DFT results

* bulk solid phase of InF₃ (R-3c), etch reaction InF3(s) + 2 HBr(g) → InFBr2(g) + 2 HF(g): HSE06-D3(BJ)//r2SCAN+rVV10 (remark: only r2SCAN+rVV10 has a lab check's verdict) overall reaction energy, normalized per atom removed 1.42 eV
* bulk NiCl2 (R-3m), etch reaction NiCl2(s) + 2 Hhfac(g) → Ni(hfac)2(g) + 2 HCl(g): RPBE//r2SCAN+rVV10 (remark: only r2SCAN+rVV10 has a lab check's verdict; a structure isn't fully relaxed; another spin state is close in energy) overall reaction energy, normalized per atom removed 0.42 eV
* bulk solid phase of AlF₃ (R-3c), etch reaction AlF3(s) + 3 C2H6(g) → Al(C2H5)3(g) + 3 HF(g): RPBE//r2SCAN+rVV10 (remark: only r2SCAN+rVV10 has a lab check's verdict) overall reaction energy, normalized per atom removed 7.81 eV
* bulk HfF4 (C2/c), etch reaction HfF4(s) + Htfac(g) → HfF3(tfac)(g) + HF(g) (tfac = trifluoroacetylacetonate): RPBE//r2SCAN+rVV10 (remark: only r2SCAN+rVV10 has a lab check's verdict) overall reaction energy, normalized per atom removed 0.65 eV
* β-ZrF₄ (-111) surface, reaction Zr* + 4 F* + C2H6(g) → Zr vacancy + ZrF3(C2H5)(g) + HF(g) at a top Zr atom (originally bonded to 6 F), 1.80 nm² surface cell: HSE06-D3(BJ)//r2SCAN+rVV10 (remark: r2SCAN+rVV10 missed its lab check on which materials etch) overall reaction energy, normalized per atom removed 4.74 eV
* bulk solid phase of Al₂O₃ (R-3c), etch reaction 1/2 Al2O3(s) + 3 CH3COOH(g) → Al(CH3COO)3(g) + 1.5 H2O(g): rev-vdW-DF2//r2SCAN+rVV10 (remark: only r2SCAN+rVV10 has a lab check's verdict) overall reaction energy, normalized per atom removed 0.43 eV
* bulk solid phase of LaF₃ (P-3c1), etch reaction LaF3(s) + N2H4(g) → LaF3(N2H4)(g): r2SCAN+rVV10 overall reaction energy, normalized per atom removed 3.48 eV
* MgCl₂(10-14) slab, reaction Mg* + 2 Cl* + CF3COOH(g) → Mg vacancy + MgCl(CF3COO)(g) + HCl(g) at a top Mg atom (originally bonded to 5 Cl), 1.56 nm² surface cell: ωB97M-V//r2SCAN+rVV10 (remark: r2SCAN+rVV10 missed its lab check on which materials etch) overall reaction energy, normalized per atom removed 3.18 eV